HfSi3O8 [Immm, orthorhombic] by PBEsol (remark: doubtful: the cell and its end members may not have kept one structure) -> excess enthalpy over a mechanical mixture of P42/mnm SiO2 and P42/mnm HfO2 158.7 meV atom⁻¹
MnBiSbTe4 [R3m, rhombohedral], two-dimensional structure, 2 layers by SCAN -> electron affinity χ 4.10 eV